Simulation summary

r2SCAN+rVV10 run on amorphous SiO2 surface bearing 4.1 OH groups per nm², reaction O-H* + CoCp(CO)2 → O-Co(CO)2* + CpH (CoCp(CO)2 = dicarbonyl(cyclopentadienyl)cobalt) at a full inhibitor layer of acetic acid (bound by AcOH + OH* → C2H3O2* + H2O; 3.4 per nm²), less one molecule per cell,, slab cell with a surface area of 1.45 nm² (remark: one patch of a glass that a learned potential made; the slab has a lower form) finished: Bader partial charge on the reacting O atom in the transition-state structure = -1.46 e, Bader partial charge on the reacting H atom in the transition-state structure = 0.41 e, Bader partial charge on the reacting Co atom in the transition-state structure = 0.83 e, Bader partial charge on the reacting C atom in the transition-state structure = -0.16 e